Crystal; Symmetry; Method; Remark; Formation energy [eV/atom]
ordered Sr0.5Ca1.5PtCuAl4; Cm; PET-OMat-S (machine-learned potential); -; -0.6
BaAuIn2Si; I4mm; r2SCAN+SOC; doubtful: it includes the strain energy of another functional's geometry; -0.6
LaAuAs; P6_3/mmc; vdW-DF; doubtful: it includes the strain energy of another functional's geometry; -0.8
ordered GaTe0.5S0.5; P2/m; rev-vdW-DF2; -; -0.5
Rb4Ag2PAs; Amm2; HSE06; -; -0.4
LaPd4In2; I4/mmm; MACE-MPA-0 (machine-learned potential); -; -0.7
BaSrGeAs2; P2_1; PBEsol; -; -0.9
Ti2MoSb; P4/mmm; r2SCAN-L; doubtful: it includes the strain energy of another functional's geometry; -0.3
ordered Sn0.2Ge0.8Se0.5S0.1Te0.4; Amm2; r2SCAN; -; -0.1
Cu2HgGeSe2Te2; Fmm2; r2SCAN+SOC; doubtful: it includes the strain energy of another functional's geometry; -0.2
MgSc3S; Pm-3m; LDA; -; -0.8
IrPt; I4_1/amd; LDA; doubtful: it includes the strain energy of another functional's geometry; 0.1
LaNi2Zn5; Immm; r2SCAN; -; -0.3
LaSc2Ga4; Immm; vdW-DF2; doubtful: it includes the strain energy of another functional's geometry; -0.5
ordered Ta0.8Nb0.2Mo; P4/mmm; r2SCAN+D3(BJ)-ATM+SOC; doubtful: it includes the strain energy of another functional's geometry; -0.2
HfZrFe2Cu; Cc; LDA; doubtful: it includes the strain energy of another functional's geometry; -0.2